When the band of the rock of CH3 bonded to C (the lower in wavenumber of 2 such; one mode per cell) at the reacting site after the step O-H* + Hf(MeCp)2Me(OMe) → O-Hf(MeCp)Me(OMe)* + MeCpH on SiO2(101) (α-cristobalite, 4.9 single silanols/nm²) (in-plane cell area of 1.6 nm²) is calculated with GGA-PBEsol (remark: such values missed their lab check in r2SCAN+rVV10; the product may have lower forms), the harm. freq. is 951 cm-1.